Computed values

- Pt3Sc2Si2 (Pbam, no. 55): DFT-r2SCAN net moment 0.00 μB per atom
- RhCrV4 (Cm, no. 8): DFT-r2SCAN net moment 0.00 μB per atom
- VCs8As14O3F (P1, no. 1): r2SCAN+rVV10 net moment 0.00 μB per atom
- braunite (Mn7SiO12): r2SCAN+U net moment 1.45 μB per atom
- Th9La3Sb13Te3 (R3, no. 146): r2SCAN+rVV10 net moment 0.00 μB per atom
- IrSr3O5 (C2/c, no. 15): DFT-HSE06 net moment 0.00 μB per atom
- FeMoSi2N4F2 (Cm): r2SCAN+rVV10 (remark: the magnetic order is undecided) net moment 0.00 μB per atom
- PdNiCo2 (P4/mmm, no. 123): DFT-r2SCAN net moment 1.25 μB per atom
- Y2Cu2MgS5 (C2/m): r2SCAN+rVV10 net moment 0.00 μB per atom
- CoSrO2F (Imm2, no. 44): r2SCAN+U net moment 0.00 μB per atom
- SnNiY2Se6 (Pnma, no. 62): DFT-r2SCAN net moment 0.00 μB per atom
- FeLi2O3 (C2/m, no. 12): r2SCAN+U net moment 0.00 μB per atom
- AgSbTe (P-1): r2SCAN+rVV10 net moment 0.00 μB per atom
- Au2SbO3 (P-31m): r2SCAN+rVV10 net moment 0.00 μB per atom
- CoAgCsF6 (P-1, no. 2): r2SCAN+U net moment 0.00 μB per atom
- CdSrCs2I6 (I4/m, no. 87): r2SCAN+rVV10 net moment 0.00 μB per atom